Computed values

SnIn2Cu3 (No. 38)
functional: PET-OMAD-S (machine-learned potential)
remark: without LO-TO splitting
highest zone-center phonon frequency: 176 cm-1